First-principles data

1. SrCuRhSb2(100) surface [P4/nmm, #129], d_slab = 6.8 Å: WC work function 3.55 eV
2. HfZr2Co3(10-10) surface [P-3m1, #164], d_slab = 3.8 Å: DFT-r2SCAN (remark: doubtful) work function 3.36 eV
3. Ba2YS3(11-20) surface [P-3m1, #164], d_slab = 12.5 Å: HISS work function 1.73 eV
4. Ca5Zn4Ge, (110) film, about 10 Å thick (on the ordered crystal's own axes), with Li for the outermost Ca: DFT-HSE06 work function 3.21 eV
5. La6CO5(010) surface [C2/m, #12], d_slab = 5.5 Å: DFT-HSE06 work function 2.52 eV
6. Zr2RhAu6(010) surface [C2/m, #12], d_slab = 7.7 Å: DFT-PBEsol work function 4.58 eV
7. Cu2Al [P-3m1], (10-10) surface, 10.7 Å film: r2SCAN+D3(BJ)-ATM work function 4.53 eV
8. Ni5Al(10-10) surface [P-62m, #189], d_slab = 7.4 Å: DFT-r2SCAN work function 4.32 eV